- AsN4S4F5 (P21/m): r2SCAN+rVV10 splitting of the top two valence bands 0.00 eV
- MnSb<sub>2</sub>S<sub>4</sub> (C2/m): r2SCAN+rVV10 E(VB) − E(VB−1) in the spin channel of the valence-band maximum 0.15 eV
- RbFeTaSe<sub>3</sub> (P2<sub>1</sub>/m): r²SCAN total magnetic moment per atom 0.0 μB/atom
- Pd15AgBi4 (P4/mmm): r²SCAN real permittivity ε′ at 633 nm -9.1, imaginary part of the relative permittivity at 633 nm 37